According to r2SCAN, Fe3GaB4 [Pmmm] (elements: metals) has a minimum anti-site pair energy of 2.23 eV.
According to r2SCAN+U, GaRhV2O8 [C2/m] has a compression modulus of 110 GPa.
According to r2SCAN, ZnTa3S6 [P6_322] has a compression modulus of 88 GPa.
At the r2SCAN level, KTlZnB2O5 [P-1] shows a compression modulus of 28 GPa.
At the r2SCAN level, La3ScNi3Pt [Pmm2] shows a formation energy of -0.52 eV atom⁻¹.
According to r2SCAN, PdIn14Ge6S28(100) [P1] has a surface energy of 0.36 J m-2.
According to r2SCAN+rVV10, AcO [R3m] has a crystal density of 8.78 g/cm3, a cohesion energy of 6.34 eV atom⁻¹ and a Fermi-level density of states of 0.192 per eV per atom.
According to r2SCAN, TaCu2Si2 [P-3m1] has a shear modulus of elasticity of 19 GPa and an elastic modulus of 56 GPa.
At the r2SCAN level, Ca6PtGa2(21-30) [P-62m] shows a surface energy of 0.63 J m-2.
At the r2SCAN level, BaAg3Al2 [Cmcm] shows a compression modulus of 60 GPa.
According to r2SCAN+rVV10, RbAgThTeS2 [Cmcm] (no spin) has a crystal density of 5.48 g/cm3 and a cohesion energy of 4.62 eV atom⁻¹.
At the HSE06 level, orthorhombic TNSe shows a calculated bandgap of 0.00 eV.
At the r2SCAN level, ThTcCoSi2 [Cccm] shows an atomic volume of 16.7 Å^3/atom.
At the r2SCAN+D4 level, orthorhombic silicon(IV) sulfide shows a shear modulus of elasticity of 8 GPa and an elastic modulus of 20 GPa.
According to r2SCAN+rVV10, MgAl6As4Se4 [F-43m] has a formation energy of -0.77 eV atom⁻¹.
At the PBEsol level, Fe2GeO5 [Pnma] shows a calculated smallest direct band-gap energy E_g,dir of 0.53 eV.